When V_O + N near the interface of a-SiO₂ on a-InGaZnO₄ (0.7 Å from interface 2 on the amorphous InGaZnO₄ side) is calculated with HISS (remark: one site in one model; shallow levels aren't counted; includes a wider rearrangement of the stack; its depth differs with its charge), the preferred charge state for a Fermi level at the valence band top of amorphous InGaZnO₄ is 3 e and the equilibrium charge state at EF = EC in a-InGaZnO₄ is -1 e. We ran TASK on substitutional nitrogen (N_O) with additional fluorine near the a-Al₂O₃/a-InGaZnO₄ heterointerface (6.5 Å from interface 1 on the amorphous InGaZnO₄ side) (remark: one site in one model; shallow levels aren't counted; includes a wider rearrangement of the stack; its depth differs with its charge) and found that its preferred charge state for a Fermi level at the valence band top of amorphous InGaZnO₄ is 4 e and its equilibrium charge state at EF = EC in a-InGaZnO₄ is -2 e.